Simulation summary

[r²SCAN] Sn4GeTe4Se (R3m): ρ = 6.11 g/cm³, energy relative to competing phases = 31 meV/atom, cohesive energy = 3.09 eV per atom
[r²SCAN] Ag1 Bi1 Pd2 (Fm3̄m): ρ = 12.10 g/cm³, cohesive energy = 3.53 eV per atom, Fermi-level density of states = 0.34 per eV per atom
[r²SCAN] La6ZnSi2 (Ama2): ρ = 6.05 g/cm³, energy relative to competing phases = 15 meV/atom, cohesive energy = 4.29 eV per atom, Fermi-level density of states = 0.98 per eV per atom
[r²SCAN] Mn2 N1 P1 Y1 (Cmcm): ρ = 5.81 g/cm³, energy relative to competing phases = -5 meV/atom, cohesive energy = 4.87 eV per atom, Fermi-level density of states = 0.42 per eV per atom
[r²SCAN+U+rVV10] α-gadolinium molybdate: ρ = 5.74 g/cm³, energy relative to competing phases = -29 meV/atom [observed: Gd2Mo3O12 (phase not stated): density = 4.6 g/cm³]
[rev-vdW-DF2] Al2 Mg1 N4 Si1 (I4̄2m): ρ = 3.17 g/cm³, energy relative to competing phases = 37 meV/atom
[r²SCAN] cubic antiperovskite Ni₃CuN: ρ = 8.30 g/cm³, cohesive energy = 4.55 eV per atom, Fermi-level density of states = 0.647 per eV per atom
[r²SCAN] Gd1 La2 O3 (P3̄m1): ρ = 8.25 g/cm³, energy relative to competing phases = 41 meV/atom, cohesive energy = 6.44 eV per atom, Fermi-level density of states = 0.48 per eV per atom
[r²SCAN] Hf1 Mn3 Pd12 (Im3̄m): ρ = 11.13 g/cm³, cohesive energy = 4.57 eV per atom, Fermi-level density of states = 0.724 per eV per atom
[r²SCAN] Pd3 Zn4 (R3̄): ρ = 9.84 g/cm³, energy relative to competing phases = 28 meV/atom, cohesive energy = 3.10 eV per atom, Fermi-level density of states = 0.27 per eV per atom
[vdW-DF3-opt2] Ag1 Cu1 Sn1 (P6₃/mmc): ρ = 8.97 g/cm³, Fermi-level density of states = 0.291 per eV per atom
[r²SCAN] terbium sesquitelluride (Fddd): ρ = 6.54 g/cm³, energy relative to competing phases = -82 meV/atom
[r²SCAN+rVV10] Cd1 Hg2 S1 Te2 (Imm2): ρ = 7.09 g/cm³, energy relative to competing phases = 61 meV/atom, cohesive energy = 2.13 eV per atom
[r²SCAN] Ir3 Li1 (Imm2): ρ = 17.82 g/cm³, energy relative to competing phases = -44 meV/atom, cohesive energy = 5.92 eV per atom, Fermi-level density of states = 0.66 per eV per atom
[r²SCAN+rVV10] Ga1 Sr2 (Pnma): ρ = 3.85 g/cm³, energy relative to competing phases = 31 meV/atom, cohesive energy = 2.62 eV per atom, Fermi-level density of states = 0.50 per eV per atom
[r²SCAN] Bi5 O12 Rh2 (C2/m): ρ = 8.93 g/cm³, energy relative to competing phases = 36 meV/atom, cohesive energy = 4.10 eV per atom, Fermi-level density of states = 0.26 per eV per atom
[GGA-PBEsol] Al1 C1 Mn3 (Pm3̄m): ρ = 6.38 g/cm³, energy relative to competing phases = -8 meV/atom, Fermi-level density of states = 0.67 per eV per atom
[r²SCAN+rVV10] Bi1 Cl4 Dy3 O4 (P4mm): ρ = 7.34 g/cm³, energy relative to competing phases = 7 meV/atom
[r²SCAN+rVV10] In2 S2 Te1 (I4₁md): ρ = 4.52 g/cm³, energy relative to competing phases = 35 meV/atom, cohesive energy = 3.41 eV per atom
[r²SCAN+rVV10] K1 Na1 O4 S1 (P3m1): ρ = 2.79 g/cm³, energy relative to competing phases = 14 meV/atom, cohesive energy = 4.40 eV per atom
[r²SCAN+U] beryllium ferrite (Pnma): ρ = 4.64 g/cm³, energy relative to competing phases = 29 meV/atom
[r²SCAN+rVV10] N1 Pt1 Ti3 (Cmcm): ρ = 8.63 g/cm³, energy relative to competing phases = 39 meV/atom, cohesive energy = 6.48 eV per atom, Fermi-level density of states = 0.64 per eV per atom
[r²SCAN+rVV10] Ba4 In2 S5 Te2 (P4/mbm): ρ = 5.13 g/cm³, energy relative to competing phases = -26 meV/atom, cohesive energy = 4.46 eV per atom
[r²SCAN] Co15 Ho2 Ni2 (R3̄m): ρ = 9.33 g/cm³, energy relative to competing phases = 23 meV/atom, Fermi-level density of states = 0.85 per eV per atom